DFT results

reactant complex of the gas-phase reaction Al(CH3CH(CH3)O)(CH3)2 + Si(OH)(CH3)(OSiH3)2 → Al(OSi(CH3)(OSiH3)2)(CH3CH(CH3)O)(CH3) + CH4, singlet; second reactant: a molecular model of a silanol beside a methyl; surface modeled: a low-k organosilicate by PW6B95-D3(BJ)//ωB97X-D3(BJ) (remark: not checked against measurements) => enthalpy at 298 K relative to the separated reactants -103.5 kJ/mol